First-principles data

crystal	space group	theory	remark	bulk modulus [GPa]
BiCuO2	P63/mmc	PBEsol	-	107
tetragonal TaAgAl2	#123	PBEsol	-	135
Cd2ZnSeTe2	I-4m2	LDA	-	52
triclinic Ag2CdGeS2TeSe	#1	PBEsol	-	51
orthorhombic YScAg4	#65	PBEsol	-	96
orthorhombic TiTaAl4	#38	PBEsol	-	130
rhombohedral HgSbAs	#160	PET-OMat-S (machine-learned potential)	doubtful: it relaxed to a cell whose proportions differ from the given one's by over 8%	15
tetragonal TaV2Ga	#123	HSE06	-	189
trigonal Sr3Ag2Cd2P4	#164	PET-OMat-S (machine-learned potential)	-	55
tetragonal Zr3NbAg2	#123	MACE-MPA-0 (machine-learned potential)	-	107
Lu2BiSbO6	R3	MACE-MPA-0 (machine-learned potential)	-	39
orthorhombic In2Ga3P4As	#44	PBEsol	-	73